crystal; space group; case; theory; remark; E_vac − E_VBM [eV]
In3Al2P4As; C2, monoclinic; (100) slab, slab thickness = 4.5 Å; HSE06; -; 5.74
InRhO3 perovskite; -; (100) slab, slab thickness = 8.1 Å; PBEsol; -; 5.17
Rb2NaMnH6; P-3m1; (11-20) surface, 5.9 Å film; r²SCAN; -; 1.88
PbF3; Fm-3m, cubic; (001) slab, slab thickness = 18.0 Å; LDA; -; 8.69
Sr2BiI; -; (11-20)-oriented slab, ≈10-Å-thick layer, indices in the ordered crystal's lattice basis; HSE03; -; 3.83
PtS2; Pbca, orthorhombic; two-dimensional crystal, 4 ML; vdW-DF-cx; -; 5.35
Al2SbBi; I-42d, tetragonal; (110) slab, slab thickness = 4.4 Å; PBEsol; -; 4.90
YScO4; Cm, monoclinic; (010) slab, slab thickness = 7.1 Å; HISS; -; 5.91
Cs2KCrBr6; Fm-3m, cubic; (110) slab, slab thickness = 7.9 Å; HSE06; -; 6.53
CdO; P63/m; (0001) surface, 5.6 Å film; HSE06; -; 6.36
PbO2; Pnnm; (001) surface, 8.5 Å film; SCAN+rVV10; -; 6.90
ZnIn2GeN4; I-42m, tetragonal; (100) slab, slab thickness = 11.9 Å; HISS; -; 6.64
Cs2Se; -; (010)-oriented slab, thickness ~10 Å, Rb replacing the outermost Cs atoms; MS-B86bl; -; 2.63
HfGeO4; Cmmm, orthorhombic; (010) slab, slab thickness = 9.9 Å; HSE06@PBE; -; 8.20
Pb3S2Se; Immm, orthorhombic; (100) slab, slab thickness = 10.5 Å; r²SCAN; -; 4.45
SnZrO3; R-3; sheet, 2 layers; TASK; -; 5.37
WMo2Se4Te2; -; two-dimensional crystal; PBEsol; doubtful; 5.40
AuGaSe2; Pna21, orthorhombic; (010) slab, slab thickness = 8.5 Å; optB86b-vdW; -; 5.65
CrAsSe; P213, cubic; (001) slab, slab thickness = 12.1 Å; PBEsol; -; 4.87
RbBrF2; R-3m; (11-20) surface, 9.1 Å film; PBEsol; -; 6.09
LaZnPO; P4/nmm; (100) surface, 6.0 Å film; PBEsol; -; 3.81
InGa2PSb2; Cm, monoclinic; (010) slab, slab thickness = 6.4 Å; HSE06; -; 5.13
ordered GaTe0.5S0.5; -; two-dimensional crystal; GAM; -; 5.45
Ba2CaMoO6; C2/m, monoclinic; (010) slab, slab thickness = 5.9 Å; HSE12s+SOC; -; 5.87
La2NSeF; C2/m, monoclinic; (110) slab, slab thickness = 3.8 Å; PBEsol; doubtful: the cells may differ in a second way, such as a distortion that only some of them made, so their differences needn't come from the stated change; 3.64
perovskite CdSnO3; -; (100) slab, slab thickness = 11.2 Å; r2SCAN+rVV10; -; 6.72
In2Ga2N3As; R3m; (11-20) surface, 3.5 Å film; HSE06; doubtful: this k-mesh is coarse for a metal; 6.05
PtTeSe4; P-1, triclinic; two-dimensional crystal, 3 ML; r2SCAN+D3(BJ); -; 5.08
ordered Mg0.5Hg0.5Te; I-42d, tetragonal; (110) slab, slab thickness = 9.1 Å; r²SCAN; -; 5.64
FrAsSe3; P21, monoclinic; (100) slab, slab thickness = 19.8 Å; HSE06; -; 4.37
Cs2MoOBr5; I4mm, tetragonal; (100) slab, slab thickness = 15.0 Å; HISS; -; 7.43
ordered HfS1.5Se0.5; P-3m1, trigonal; two-dimensional crystal, number of layers: 1; vdW-DF3-opt2; -; 6.29